Computed values

Calculations on BaGeN2 in Cmce with r2SCAN+rVV10 yield a density of 6.04 g/cm³, an energy above competing phases of -93 meV/atom and a cohesive energy of 4.73 eV/atom.

With r2SCAN, we obtain for Nb2SiTe4 in P21/c a density of 6.25 g/cm³, an energy above competing phases of -28 meV/atom and a cohesive energy of 4.36 eV/atom.